Simulation summary

When an extra Al atom in hydrogenated amorphous silicon carbonitride (SiCN:H) with 21% H (charge +3, Fermi level at mid-gap, mean over cells' lowest sites) is calculated with HSE06 on r²SCAN geometries (remark: not checked against measurements; the glass is a bond-switching model; the guest binds to a flaw of the glass in some cells), the E_sol (ref. free Al atom) is -2.40 eV.

We ran DFT-r2SCAN on Co interstitial in a-HfSiO4 (charge q = +3, E_F − E_VBM = E_g/2, mean of the per-cell minimum-energy sites) (remark: not checked against measurements; a learned potential made the glass) and found that its E_sol (ref. bulk Co) is 3.09 eV and its E_sol (ref. free Co atom) is -1.54 eV.

We ran r²SCAN+rVV10 on r²SCAN geometries on an extra Ge atom in fluorosilicate glass (SiOF) with 7% F (charge q = +2, E_F − E_VBM = E_g/2, mean of the per-cell minimum-energy sites) (remark: not checked against measurements; the glass is a bond-switching model) and found that its E_sol (ref. bulk Ge) is 4.05 eV and its E_sol (ref. free Ge atom) is 0.00 eV.

We ran optB86b-vdW on r²SCAN geometries on a Ga substitutional on Si (Ga_Si) in TiSi2 (space group Fddd) (chemical potentials bounded by the elemental phases or spontaneous vacancy formation, competing compounds not considered) (remark: not checked against measurements) and found that its E_sol(Ga), Ti-rich, μ_Ga = E_bulk(Ga) is -0.32 eV and its E_sol(Ga), Si-rich, μ_Ga = E_bulk(Ga) is 0.51 eV.

When an Al substitutional on Ti (Al_Ti) in Ti2N (space group P4_2/mnm) is calculated with optB86b-vdW on r²SCAN geometries (remark: not checked against measurements), the E_sol(Al), μ_Al = E_bulk(Al), μ_Ti = E_bulk(Ti) is 1.85 eV.

When a Co interstitial defect (Co_i) in Ta2N (space group P-31m) is calculated with optB86b-vdW on r²SCAN geometries (remark: not checked against measurements), the dissolution energy of Co, referenced to bulk Co is 3.33 eV.

We ran PBE0-D3(BJ) on r²SCAN+rVV10 geometries on one HCl molecule in low-density amorphous form of SiO2 (guest in the most stable position of one cell, its centre 3.27 Å from the nearest atom of the empty glass, nearest guest–host pair H–O at 2.00 Å) (remark: not checked against measurements; the glass is a bond-switching model) and found that its dissolution energy (referenced to the free gas, negative if favorable) is -0.40 eV.

We ran optB86b-vdW on r²SCAN geometries on a Ru substitutional on Si (Ru_Si) in NiSi (space group Pnma) (remark: not checked against measurements) and found that its E_sol(Ru), μ_Ru = E_bulk(Ru), μ_Si = E_bulk(Si) is 2.46 eV.

We ran HSE06 on r²SCAN geometries on La interstitial in a-AlN (charge q = +3, E_F − E_VBM = E_g/2, mean of the per-cell minimum-energy sites) (remark: not checked against measurements; a learned potential made the glass; the glass settled further in some cells) and found that its E_sol (ref. free La atom) is -4.28 eV.

We ran PBEsol on r²SCAN geometries on a Ni interstitial defect (Ni_i) in Nb2N (space group P-31m) (remark: not checked against measurements) and found that its dissolution energy of Ni, referenced to bulk Ni is 3.11 eV.

When In_i in a-Si:H ([H] = 10 at.%) (charge q = +3, E_F − E_VBM = E_g/2, mean of the per-cell minimum-energy sites) is calculated with HSE06 on r²SCAN geometries (remark: not checked against measurements; a learned potential made the glass; charge or spin leaves the guest in some cells), the E_sol (ref. free In atom) is -0.43 eV.

We ran RPBE on r²SCAN geometries on a Si substitutional on C (Si_C) in TaC (space group Fm-3m) (chemical potentials bounded by the elemental phases or spontaneous vacancy formation, competing compounds not considered) (remark: not checked against measurements) and found that its E_sol(Si), Ta-rich, μ_Si = E_bulk(Si) is 3.42 eV and its E_sol(Si), C-rich, μ_Si = E_bulk(Si) is 3.83 eV.

We ran optB86b-vdW on r²SCAN geometries on Co on Ta's site in Ta2C (space group P-3m1) (rich limits set by the pure elements or spontaneous vacancies, ignoring other compounds) (remark: not checked against measurements) and found that its E_sol(Co), Ta-rich, μ_Co = E_bulk(Co) is 2.51 eV and its E_sol(Co), C-rich, μ_Co = E_bulk(Co) is 1.51 eV.

When a Ge substitutional on Si (Ge_Si) in MoSi2 (space group I4/mmm) is calculated with PBEsol on r²SCAN geometries (remark: not checked against measurements; may not be converged with the cell's size), the E_sol(Ge), μ_Ge = E_bulk(Ge), μ_Si = E_bulk(Si) is 0.67 eV.

We ran PBEsol on rescaled r²SCAN geometries on a F interstitial defect (F_i) in Rh (space group Fm-3m) (ground-state site, F–Rh coordination number 4, fluorine uptake from HF with H2 evolution) (remark: not checked against measurements) and found that its dissolution energy neglecting zero-point vibrations is 5.86 eV and its E_sol incl. r2SCAN ZPE is 5.84 eV.

We ran PBEsol on rescaled r²SCAN geometries on S bound to the Co vacancy in CoAl (space group Pm-3m) (S adjacent to 8 Al and 6 Co, including the cost of creating the Co vacancy, relative to gas-phase S2 and pure cobalt) (remark: not checked against measurements; run without spin, though r2SCAN would give the crystal moments) and found that its dissolution energy neglecting zero-point vibrations is 2.03 eV and its E_sol incl. r2SCAN ZPE is 2.04 eV.

We ran PBEsol on r²SCAN geometries on a Zn substitutional on Ti (Zn_Ti) in TiC (space group Fm-3m) (remark: not checked against measurements) and found that its E_sol(Zn), μ_Zn = E_bulk(Zn), μ_Ti = E_bulk(Ti) is 6.43 eV.

We ran optB86b-vdW on r²SCAN geometries on a W interstitial defect (W_i) in NbN (space group P-6m2) (remark: not checked against measurements) and found that its dissolution energy of W, referenced to bulk W is 12.25 eV.

When one NO molecule in Si44N62H26 model of a-SiN:H with 20% hydrogen content (guest in the most stable position of one cell, its centre 2.2 Å from the nearest atom of the empty glass, nearest guest–host pair N–H at 2.25 Å) is calculated with r²SCAN+rVV10 (remark: not checked against measurements; the glass is a bond-switching model; the search can miss sites where the gas takes an electron or reacts), the dissolution energy (referenced to the free gas, negative if favorable) is -0.17 eV and the ZPE term in the dissolution energy is 0.03 eV.

When an O interstitial defect (O_i) in ScAl (space group Pm-3m) (O incorporated from H2O with loss of H2, at its preferred site coordinated to 2 Al and 4 Sc) is calculated with r²SCAN+rVV10 on rescaled r²SCAN geometries (remark: not checked against measurements), the dissolution energy neglecting zero-point vibrations is -2.56 eV and the E_sol incl. r2SCAN ZPE is -2.79 eV.

We ran r²SCAN on r²SCAN+rVV10 geometries on one H2O molecule in amorphous SiC:H with a hydrogen content of 42 at.% (simulation cell Si40C44H60) (min.-energy site, 1 cell, d(center–nearest atom) = 2.37 Å in pristine glass, min. contact d(H···H) = 1.56 Å) (remark: not checked against measurements; the glass is a bond-switching model) and found that its dissolution energy (referenced to the free gas, negative if favorable) is -0.29 eV.

When one H2 molecule in hydrogenated amorphous silicon, with 10% H (modelled as H12Si108) (at one cell's lowest site, centred 2.29 Å from the nearest atom of the undisturbed glass, closest contact H to H 2.27 Å) is calculated with PBE0-D3(BJ) on r²SCAN+rVV10 geometries (remark: not checked against measurements; a learned potential made the glass), the dissolution energy (referenced to the free gas, negative if favorable) is -0.07 eV.

When a single Cu atom inserted into an amorphous SiCN:H network with 21 at.% H (charge state 0, averaged over the lowest-energy site in each cell) is calculated with DFT-r2SCAN (remark: not checked against measurements; the glass is a bond-switching model; charge or spin leaves the guest in some cells; the guest binds to a flaw of the glass in some cells; the glass settled further in some cells), the E_sol (ref. bulk Cu) is 0.74 eV and the E_sol (ref. free Cu atom) is -3.16 eV.

We ran RPBE on rescaled r²SCAN geometries on F trapped at a vacancy of N in TaN (space group P-62m) (F next to 5 Ta, including the vacancy's formation, F taken from F2 gas, removed N referred to the pure element) (remark: not checked against measurements) and found that its dissolution energy neglecting zero-point vibrations is 2.25 eV and its E_sol incl. r2SCAN ZPE is 2.27 eV.

We ran rev-vdW-DF2 on r²SCAN+rVV10 geometries on one H2 molecule in glassy MgSiO3 (guest in the most stable position of one cell, its centre 2.13 Å from the nearest atom of the empty glass, nearest guest–host pair H–Mg at 2.09 Å) (remark: not checked against measurements; a learned potential made the glass) and found that its dissolution energy (referenced to the free gas, negative if favorable) is -0.02 eV.

We ran RPBE on r²SCAN geometries on a Sn substitutional on Cu (Sn_Cu) in CuAl2 (space group I4/mcm) (remark: not checked against measurements) and found that its E_sol(Sn), μ_Sn = E_bulk(Sn), μ_Cu = E_bulk(Cu) is 1.87 eV.

When an extra Ba atom in amorphous SiO2 (charge 0, mean over cells' lowest sites) is calculated with HSE06 on r²SCAN geometries (remark: not checked against measurements; a learned potential made the glass), the E_sol (ref. free Ba atom) is -2.32 eV.

When a Mn substitutional on N (Mn_N) in ZrN (space group Fm-3m) is calculated with optB86b-vdW on r²SCAN geometries (remark: not checked against measurements), the Mn impurity formation energy, referenced to bulk Mn and N2 is 7.23 eV.

When one He atom in glassy Ta2O5 (guest in the most stable position of one cell, its centre 3.16 Å from the nearest atom of the empty glass, nearest guest–host pair He–O at 3.16 Å) is calculated with PBE0-D3(BJ) on r²SCAN+rVV10 geometries (remark: not checked against measurements; a learned potential made the glass), the dissolution energy (referenced to the free gas, negative if favorable) is -0.07 eV.

We ran PBEsol on r²SCAN geometries on an Ag substitutional on C (Ag_C) in WC (space group P-6m2) (remark: not checked against measurements) and found that its solution energy of Ag relative to bulk Ag and diamond is 10.02 eV.

When a N interstitial defect (N_i) in Ni3Si (space group Pm-3m) (most stable position, N coordination: 6 Ni, N source: N2(g)) is calculated with r²SCAN+rVV10 on rescaled r²SCAN geometries (remark: not checked against measurements), the dissolution energy neglecting zero-point vibrations is 1.89 eV and the E_sol incl. r2SCAN ZPE is 1.95 eV.

When one Ne atom in hydrogenated amorphous carbon (a-C:H) with 36% H (modelled as C96H54) (at one cell's lowest site, centred 2.38 Å from the nearest atom of the undisturbed glass, closest contact Ne to H 2.43 Å) is calculated with r²SCAN on r²SCAN+rVV10 geometries (remark: not checked against measurements; the glass is a bond-switching model), the dissolution energy (referenced to the free gas, negative if favorable) is 0.03 eV.